Simulation summary

PBE+D3(BJ) run on L12 Ag3Mg, (111) surface, film 9.6 angstroms in thickness (remark: doubtful: it includes the strain energy of another functional's geometry) finished: surface energy = 1.31 J m-2
PBE run on rhombohedral NiFe (space group R-3m), (11-20) surface, film 7.4 angstroms in thickness (remark: doubtful: it includes the strain energy of another functional's geometry) finished: surface energy = 2.60 J m-2
LDA run on CuO (space group P42/mmc), (101) surface, 10.3 Å film finished: density of states within about 0.2 eV of the Fermi energy = 0.622 states/eV per atom
LDA run on MoSeTe (space group C2/m), sheet, 1 layer finished: ionisation energy = 5.17 eV
r2SCAN run on CaF2-type CoSi2, (110) surface, film 3.8 angstroms in thickness finished: density of states within about 0.2 eV of the Fermi energy = 0.594 states/eV per atom
LDA run on YAlO3 (space group R-3c), (11-20) surface, 10.5 Å film (remark: doubtful: it includes the strain energy of another functional's geometry) finished: surface energy = 1.75 J m-2
optB88-vdW run on trigonal Hf2ZrC3 (space group P-3m1), (10-10) surface, film 11.4 angstroms in thickness finished: work function = 4.12 eV
LDA run on monoclinic ZnSiO3 (space group C2/m), (100) surface, film 11.8 angstroms in thickness finished: EA = 5.36 eV
PBEsol run on orthorhombic Sc3RuC4 (space group Immm), (100) surface, film 8.2 angstroms in thickness finished: work function = 3.62 eV
rev-vdW-DF2 run on tetragonal HfTiC2 (space group P4/mmm), W_Ti, sublattice concentration 1/8 finished: density of states within about 0.4 eV of the Fermi energy = 0.199 states/eV per atom
HSE06@PBE run on Si3C2Ge (space group C2) finished: theoretical minimum vertical band gap = 0.951 eV
rSCAN run on tolbachite (CuCl2) (space group C2/m), atomically thin sheet, thickness of 2 layers finished: EA = 6.45 eV
LDA run on Sn3S2Se4 (space group Cm) finished: hole conductivity effective mass (directional harmonic mean) = 1.080 m_e
PBEsol run on orthorhombic TiSi (space group Cmmm), Ta_Ti, sublattice concentration 1/16 finished: unit-cell edge length a = 3.594 Å, cell parameter along the b axis = 4.175 Å, c-axis length = 3.787 Å, ⟨d⟩ from the doped site to its 12 NNs = 2.750 Å, volumetric strain based on volume per atom = 0.662 %
r2SCAN run on halite (NaCl), (001) surface, film 8.4 angstroms in thickness finished: mean nearest-neighbour (NN) spacing = 2.768 Å, slab thickness between the outermost nuclei = 5.663 Å
LAK run on orthorhombic SrMgHfTiO6 (space group Pmmm) (remark: doubtful: it includes the strain energy of another functional's geometry) finished: ΔE_f = -3.21 eV per atom
LDA run on orthorhombic FeSe2, (100) surface, film 11.8 angstroms in thickness (remark: doubtful: it includes the strain energy of another functional's geometry) finished: surface energy = 1.92 J m-2
PET-OMat-S+D3(BJ) (machine-learned potential) run on rhombohedral YInSSe2 (space group R3m), atomically thin sheet, thickness of 2 layers finished: cleaving energy = 0.37 J m-2
PBEsol run on cubic Cu3VSe4 (space group P-43m), Co_Cu, sublattice concentration 1/12 finished: theoretical max. energy gap near E_F = 0.215 eV, theoretical HOMO-LUMO energy gap ΔE_HL = 0.173 eV
LDA run on tetragonal NbAsO5 (space group P4/nmm) finished: ΔE_f = -2.21 eV per atom
HSE06+D3(BJ) run on Sb2S3, Cd_Sb (5-fold site) in a sheet, 12.5% Cd-doped (remark: doubtful: the moment doesn't fit the electron count, so bands are partly filled on this k-mesh) finished: theoretical max. energy gap near E_F = 1.427 eV, theoretical HOMO-LUMO energy gap ΔE_HL = 0.000 eV, net μ_spin per cell = 0.500 μ_B, maximum site-projected spin moment = 0.101 μ_B
PET-OMat-S (machine-learned potential) run on monoclinic YAl5N6 (space group C2/m) finished: atomic volume = 9.6 Å³ per atom
PBEsol run on rhombohedral In3GaAl4O12 (space group R3) finished: ΔE_f = -2.36 eV per atom
PBE run on rhombohedral VTaC2 (space group R-3m), (10-10) surface, film 3.6 angstroms in thickness finished: density of states within about 0.2 eV of the Fermi energy = 0.600 states/eV per atom
PW91 run on TiC (space group P63/mmc), (0001) surface, 17.2 Å film (remark: doubtful: it includes the strain energy of another functional's geometry) finished: surface energy = 1.75 J m-2 [lab value: TiC (Fm-3m): mean surface energy 1.19 J/m² (polycrystal)]
HSE06 run on triclinic Fe4Sb3AsS4 (space group P1) (remark: doubtful: it includes the strain energy of another functional's geometry) finished: energy of mixing ΔE_mix (reference states: FeSbS and FeAsS, both in space group P21/c) = 18.86 meV per atom
SCAN run on TiO2, (001)-oriented film, roughly 14 Å in thickness, outermost O sites occupied by S finished: EA = 5.18 eV
PET-OMat-S+D3(BJ) (machine-learned potential) run on monoclinic InSb3Se3Te3 (space group Pm) finished: atomic volume = 28.5 Å³ per atom
PBE run on monoclinic PbCdHgZn3Se6 (space group Cm) finished: electron effective mass m* = 0.29 m_e
PBEsol run on monoclinic KNa5Sb2O8 (space group P2) finished: electron effective mass m* = 0.38 m_e
PBE run on orthorhombic WMo3N2 (space group Imm2), (010) surface, film 8.5 angstroms in thickness finished: density of states within about 0.2 eV of the Fermi energy = 0.647 states/eV per atom
vdW-DF-cx run on monoclinic HfZrS4 (space group P2/m), atomically thin sheet, layer number N = 1 finished: hole conductivity effective mass (directional harmonic mean) = 0.245 m_e